First-principles data

[HSE06] cubic cadmium sulfide (#216), Au_Cd, with the pure elements as reservoirs (remark: not checked against measurements): defect formation energy E^f for a mid-gap Fermi level = 2.71 eV, thermodynamically stable charge state at E_F = E_VBM + E_g/2 = -1 e, defect formation energy at the valence band maximum (q = +2) = 2.19 eV, defect formation energy at the valence band maximum (q = 0) = 2.85 eV, defect formation energy at the valence band maximum (q = -1) = 3.77 eV
[r2SCAN+rVV10 with HSE06 band edges] stibnite antimony trisulfide, Al_i, with the pure elements as reservoirs (remark: a lower state may be missing; not checked against measurements): defect formation energy E^f for a mid-gap Fermi level = -1.41 eV, thermodynamically stable charge state at E_F = E_VBM + E_g/2 = 3 e
[HSE06] alpha-As2Te3 (C2/m), Ca on As's site, on the 4i site with 3 Te neighbours at a mean 2.67 Å, with the pure elements as reservoirs (remark: not checked against measurements): defect formation energy E^f for a mid-gap Fermi level = -2.97 eV, thermodynamically stable charge state at E_F = E_VBM + E_g/2 = -1 e, defect formation energy at the valence band maximum (q = +1) = -2.66 eV, defect formation energy at the valence band maximum (q = -1) = -2.60 eV
[r2SCAN+rVV10 with HSE06 band edges] 2H-molybdenum ditelluride (#194), Pd_Mo, with the pure elements as reservoirs (remark: not checked against measurements): defect formation energy E^f for a mid-gap Fermi level = 1.89 eV, thermodynamically stable charge state at E_F = E_VBM + E_g/2 = 0.00 e
[rev-vdW-DF2 with HSE06 band edges] zinc blende indium arsenide, Ni_i, with the pure elements as reservoirs (remark: a lower state may be missing; not checked against measurements): defect formation energy E^f for a mid-gap Fermi level = 1.24 eV, thermodynamically stable charge state at E_F = E_VBM + E_g/2 = 1 e
[rev-vdW-DF2 with HSE06 band edges] orthorhombic Sb2Se3 (Pnma), S on Se's site, on the 4c site with 3 Sb neighbours at a mean 2.76 Å, with the pure elements as reservoirs (remark: not checked against measurements): defect formation energy E^f for a mid-gap Fermi level = -0.04 eV, thermodynamically stable charge state at E_F = E_VBM + E_g/2 = 0.00 e
[r2SCAN+rVV10 with HSE06 band edges] Al4Sb3As (#215), H_As, an ordered alloy, with the pure elements as reservoirs (remark: not checked against measurements): defect formation energy E^f for a mid-gap Fermi level = 3.79 eV, thermodynamically stable charge state at E_F = E_VBM + E_g/2 = 0.00 e
[rev-vdW-DF2 with HSE06 band edges] zeta-niobium pentoxide, Cr_i, with the pure elements as reservoirs (remark: a lower state may be missing; not checked against measurements): defect formation energy E^f for a mid-gap Fermi level = -3.98 eV, thermodynamically stable charge state at E_F = E_VBM + E_g/2 = 3 e
[HSE06] GaAl3P4 (#215), Cr_i, an ordered alloy, with the pure elements as reservoirs (remark: a lower state may be missing; a hybrid suits this metal reservoir poorly; not checked against measurements): defect formation energy E^f for a mid-gap Fermi level = 1.18 eV, thermodynamically stable charge state at E_F = E_VBM + E_g/2 = 1 e, defect formation energy at the valence band maximum (q = +2) = -0.13 eV, defect formation energy at the valence band maximum (q = +1) = 0.02 eV, defect formation energy at the valence band maximum (q = 0) = 2.26 eV
[r2SCAN with HSE06 band edges] Zn4SeS3 (#215), As_i, an ordered alloy, with the pure elements as reservoirs (remark: a lower state may be missing; not checked against measurements): defect formation energy E^f for a mid-gap Fermi level = 3.72 eV, thermodynamically stable charge state at E_F = E_VBM + E_g/2 = 0.00 e
[rev-vdW-DF2 with HSE06 band edges] zinc blende gallium antimonide, Re_Ga, with the pure elements as reservoirs (remark: an unsure finite-size correction; not checked against measurements): defect formation energy E^f for a mid-gap Fermi level = 3.38 eV, thermodynamically stable charge state at E_F = E_VBM + E_g/2 = 0.00 e
[rev-vdW-DF2 with HSE06 band edges] MgZnO2 (#26), Al_i, an ordered alloy, with the pure elements as reservoirs (remark: a lower state may be missing; an unsure finite-size correction; not checked against measurements): defect formation energy E^f for a mid-gap Fermi level = -1.62 eV, thermodynamically stable charge state at E_F = E_VBM + E_g/2 = 3 e
[HSE06] PZT 50/50 (Pb2ZrTiO6) (#160), Ir_Pb, on the 3a site with 9 O neighbours at a mean 2.77 Å, with the pure elements as reservoirs (remark: a lower state may be missing; a hybrid suits this metal reservoir poorly; not checked against measurements): defect formation energy E^f for a mid-gap Fermi level = 2.93 eV, thermodynamically stable charge state at E_F = E_VBM + E_g/2 = -1 e, defect formation energy at the valence band maximum (q = +4) = -1.00 eV, defect formation energy at the valence band maximum (q = +2) = 0.17 eV, defect formation energy at the valence band maximum (q = +1) = 1.51 eV, defect formation energy at the valence band maximum (q = 0) = 3.02 eV
[rev-vdW-DF2 with HSE06 band edges] Ge4SeS3 (P-1), Gd on Ge's site, an ordered alloy, on the 2i site with 3 S neighbours at a mean 2.44 Å, with the pure elements as reservoirs (remark: not converged with the cell's size; the guest's 4f shell is frozen; not checked against measurements): defect formation energy E^f for a mid-gap Fermi level = -3.31 eV, thermodynamically stable charge state at E_F = E_VBM + E_g/2 = 1 e
[HSE06] ZrSiO4 (I41/amd), Cu on Zr's site, with the pure elements as reservoirs (remark: a hybrid suits this metal reservoir poorly; not checked against measurements): defect formation energy E^f for a mid-gap Fermi level = 10.11 eV, thermodynamically stable charge state at E_F = E_VBM + E_g/2 = -2 e, defect formation energy at the valence band maximum (q = +1) = 12.98 eV, defect formation energy at the valence band maximum (q = -1) = 15.10 eV, defect formation energy at the valence band maximum (q = -2) = 16.56 eV, defect formation energy at the valence band maximum (q = -3) = 21.51 eV
[r2SCAN with HSE06 band edges] C-type lanthanum oxide, F_O, with the pure elements as reservoirs (remark: not checked against measurements): defect formation energy E^f for a mid-gap Fermi level = -1.57 eV, thermodynamically stable charge state at E_F = E_VBM + E_g/2 = 1 e
[r2SCAN+rVV10 with HSE06 band edges] GaAlSb2 (#115), Ta_i, an ordered alloy, with the pure elements as reservoirs (remark: a lower state may be missing; not checked against measurements): defect formation energy E^f for a mid-gap Fermi level = 3.20 eV, thermodynamically stable charge state at E_F = E_VBM + E_g/2 = 1 e
[HSE06] monoclinic arsenic triselenide, Bi_As, on the 4e site with 3 Se neighbours at a mean 2.43 Å, with the pure elements as reservoirs (remark: not checked against measurements): defect formation energy E^f for a mid-gap Fermi level = -0.28 eV, thermodynamically stable charge state at E_F = E_VBM + E_g/2 = 0.00 e, defect formation energy at the valence band maximum (q = 0) = -0.28 eV
[HSE06] YAl3N4 (#8), Rh_Al, an ordered alloy, on the 2a site with 4 N neighbours at a mean 1.95 Å, with the pure elements as reservoirs (remark: a hybrid suits this metal reservoir poorly; not checked against measurements): defect formation energy E^f for a mid-gap Fermi level = 5.08 eV, thermodynamically stable charge state at E_F = E_VBM + E_g/2 = 0.00 e, defect formation energy at the valence band maximum (q = +2) = 2.99 eV, defect formation energy at the valence band maximum (q = +1) = 3.80 eV, defect formation energy at the valence band maximum (q = 0) = 5.08 eV, defect formation energy at the valence band maximum (q = -1) = 7.22 eV
[HSE06] MgZnSe2 (#115), Be_Zn, an ordered alloy, with the pure elements as reservoirs (remark: not checked against measurements): defect formation energy E^f for a mid-gap Fermi level = 0.08 eV, thermodynamically stable charge state at E_F = E_VBM + E_g/2 = 0.00 e, defect formation energy at the valence band maximum (q = 0) = 0.08 eV
[HSE06] orthorhombic germanium selenide, Cd_Ge, with the pure elements as reservoirs (remark: not checked against measurements): defect formation energy E^f for a mid-gap Fermi level = -0.27 eV, thermodynamically stable charge state at E_F = E_VBM + E_g/2 = 0.00 e, defect formation energy at the valence band maximum (q = 0) = -0.27 eV, defect formation energy at the valence band maximum (q = -1) = 0.89 eV, defect formation energy at the valence band maximum (q = -2) = 2.12 eV
[r2SCAN+rVV10 with HSE06 band edges] B1 lead sulfide, Cl_i, with the pure elements as reservoirs (remark: a lower state may be missing; the guest may have taken a host atom's site; not checked against measurements): defect formation energy E^f for a mid-gap Fermi level = 0.64 eV, thermodynamically stable charge state at E_F = E_VBM + E_g/2 = 1 e
[rev-vdW-DF2 with HSE06 band edges] rutile GeO2 (P42/mnm), interstitial Cu, with the pure elements as reservoirs (remark: a lower state may be missing; not checked against measurements): defect formation energy E^f for a mid-gap Fermi level = 3.15 eV, thermodynamically stable charge state at E_F = E_VBM + E_g/2 = 2 e
[rev-vdW-DF2 with HSE06 band edges] BiSbTe3 (#10), Sr_Bi, an ordered alloy, with the pure elements as reservoirs (remark: an unsure finite-size correction; not checked against measurements): defect formation energy E^f for a mid-gap Fermi level = -2.58 eV, thermodynamically stable charge state at E_F = E_VBM + E_g/2 = -1 e